First-principles data

Within r2SCAN, monoclinic Ge1 Ni2 Pt4 Si5 in Pm (remark: doubtful: it includes the strain energy of another functional's geometry) is found to have a formation energy referenced to the Pm phases of Ni$_6$GeSi$_5$ and Pt$_6$GeSi$_5$ of 32.93 meV/atom.